Task: estimate the LDA result for neutral interstitial lithium in tetragonal Li5ScN2Te (space group P4/mmm) (36 atoms per supercell).
Answer: largest displacement of a host atom 0.991 angstrom

Q: What does rev-vdW-DF2 give for a neutral copper interstitial defect in trigonal HfPtSe4 (space group P-3m1) (24 atoms per supercell)?
A: The largest displacement of a host atom is 0.234 angstrom.

Q: What does PBE give for neutral interstitial zinc in tetragonal Zn2SSe (space group P-4m2) (32 atoms per supercell)?
A: The largest displacement of a host atom is 0.122 angstrom.

Task: estimate the PBEsol result for a neutral Al interstitial in Ga2AlAs3 (space group P-4m2) (24-atom cell).
Answer: largest displacement of a host atom 1.833 angstrom

Q: What does PBE+D3(BJ) give for a neutral vacancy on the copper sublattice in triclinic CuC2N2S2 (space group P-1) (28 atoms per supercell)?
A: The largest displacement of a host atom is 0.342 angstrom.

Task: estimate the PBEsol result for a neutral vacancy on the yttrium sublattice in pyrochlore Y2Mn2O7 (44 atoms per supercell).
Answer: largest displacement of a host atom 0.249 angstrom

Q: What does PBE give for a neutral vacancy on the carbon sublattice (next to 1 Si) in trigonal GeSi3C3Sn (space group P3m1) (32 atoms per supercell)?
A: The largest displacement of a host atom is 0.339 angstrom.

Q: What does PBE give for neutral interstitial molybdenum in tetragonal Ba2MnMoO6 (space group I4/mmm) (30 atoms per supercell) (remark: doubtful)?
A: The largest displacement of a host atom is 2.845 angstrom.

Q: What does PBE give for a neutral lithium interstitial defect in monoclinic Sn3GeSi2N8 (space group Pm) (28 atoms per supercell)?
A: The largest displacement of a host atom is 0.233 angstrom.

Q: What does PBEsol give for a neutral hydrogen interstitial defect in orthorhombic KTiO3 (space group Pmm2) (30 atoms per supercell)?
A: The largest displacement of a host atom is 0.498 angstrom.

Task: estimate the PBEsol result for a neutral hydrogen interstitial defect in C49 HfSi2 (30 atoms per supercell).
Answer: largest displacement of a host atom 0.120 angstrom

Q: What does PBE+D3(BJ) give for a neutral vacancy on the tungsten sublattice (site 2 of 2) in orthorhombic W2MoReS8 (space group Pmm2) (24 atoms per supercell) (remark: doubtful: the cells may differ in a second way, such as a distortion that only some of them made, so their differences needn't come from the stated change)?
A: The largest displacement of a host atom is 0.174 angstrom.